Computed values

Task: estimate the PBE result for Ni$_5$AgIn$_6$ (Pmmm).
Answer: lattice parameter a 4.427 angstrom, lattice parameter b 5.481 angstrom and cell parameter along the c axis 9.172 angstrom

Q: What does r²SCAN give for LiNiP$_2$O$_7$ (C2)?
A: The lattice parameter a is 6.568 angstrom, the lattice parameter b is 7.896 angstrom and the cell parameter along the c axis is 4.441 angstrom.